V2AlZn5 (C222) by AM05 (remark: doubtful: it includes the strain energy of another functional's geometry) => VAl3–VZn3 mixing energy (I4/mmm endmembers as reference) 28.32 meV per atom